Simulation summary

- AgNi3Co2 (P4/mmm, #123): DFT-LDA (remark: doubtful: it includes the strain energy of another functional's geometry) heat of formation 0.15 eV atom⁻¹
- Pb5Se7 (C2/m, #12): HSE06 hybrid DFT (remark: doubtful: it includes the strain energy of another functional's geometry) heat of formation -0.29 eV atom⁻¹
- PdZrTe4 (P-3m1, #164): PET-OMat-S (machine-learned potential) heat of formation -0.60 eV atom⁻¹
- CuCa2O2F2 (I4/mmm, #139): DFT (PBEsol) heat of formation -2.64 eV atom⁻¹
- Sn2HgMgAs2P2 (C2, #5): DFT (PBEsol) heat of formation -0.14 eV atom⁻¹
- AgMoHf2 (P4/mmm, #123): RPA@r2SCAN heat of formation -0.06 eV atom⁻¹
- Ga2Ag4La (I4/mmm, #139): r2SCAN meta-GGA heat of formation -0.20 eV atom⁻¹
- SrAgP (P-6m2): mBEEF heat of formation -0.82 eV atom⁻¹
- Ca2HFCl2 (P-4m2, #115): HSE06 hybrid DFT heat of formation -2.45 eV atom⁻¹
- RuIrGe4 (P4/mmm, #123): RPA@r2SCAN heat of formation -0.03 eV atom⁻¹
- SnLiBr3 (P21/m, #11): HSE06 hybrid DFT heat of formation -1.19 eV atom⁻¹
- RuNbB (P-62m, #189): DFT (PBEsol) heat of formation -0.57 eV atom⁻¹
- SrAg2Se2 (P-3m1): r2SCAN meta-GGA heat of formation -1.03 eV atom⁻¹
- AlIn4Sb5 (I-4, #82): r2SCAN+D3(BJ)+SOC (remark: doubtful: it includes the strain energy of another functional's geometry) heat of formation -0.22 eV atom⁻¹
- SrCrF6 (R-3m): DFT (PBEsol) heat of formation -3.05 eV atom⁻¹
- Sn3C (P63mc): DFT-LDA heat of formation 0.56 eV atom⁻¹
- VMo (Pm-3m, #221): vdW-DF2 heat of formation -0.12 eV atom⁻¹
- MoTa4Ti (C2/m, #12): HSE06 hybrid DFT heat of formation -0.05 eV atom⁻¹
- Ga6Sr4O12Te (I-43m, #217): PBEsol+D3(BJ) (remark: doubtful: it includes the strain energy of another functional's geometry) heat of formation -2.25 eV atom⁻¹
- BiAuSr2O6 (C2/m, #12): r2SCAN+D3(BJ) (remark: doubtful: it includes the strain energy of another functional's geometry) heat of formation -1.78 eV atom⁻¹
- CdAsP (I212121): vdW-DF3-opt2 heat of formation -0.05 eV atom⁻¹
- BaZn2Si2 (P-3m1): DFT (PBEsol) heat of formation -0.07 eV atom⁻¹
- Y2NBi (P4/nmm, #129): r2SCAN meta-GGA heat of formation -1.52 eV atom⁻¹
- ReFePt (P3m1): PET-OMat-S (machine-learned potential) (remark: not the ground state) heat of formation 0.04 eV atom⁻¹
- Rb4SeTe (P4/mmm, #123): PET-MAD-S 1.6 (machine-learned potential) heat of formation -1.24 eV atom⁻¹
- In2K3Cl5 (I4/mmm, #139): PET-OMat-S (machine-learned potential) heat of formation -1.65 eV atom⁻¹
- AuSnBi (F-43m): OFR2 heat of formation -0.02 eV atom⁻¹
- TiGe (P4/mmm, #123): HSE06 hybrid DFT (remark: doubtful: it includes the strain energy of another functional's geometry) heat of formation 0.05 eV atom⁻¹
- CaF2 (Pnnm, #58): AM05 (remark: doubtful: it includes the strain energy of another functional's geometry) heat of formation -3.83 eV atom⁻¹ [experiment: CaF2 (fluorite, Fm-3m): formation enthalpy -1219.6 kJ/mol (298 K)]
- Al3PtTi2 (R-3m, #166): vdW-DF-cx heat of formation -0.65 eV atom⁻¹
- Zn2PtHf (Fm-3m, #225): DFT-LDA heat of formation -0.50 eV atom⁻¹
- Zn2In4Ca (I4/mmm, #139): DFT (PBEsol) heat of formation -0.14 eV atom⁻¹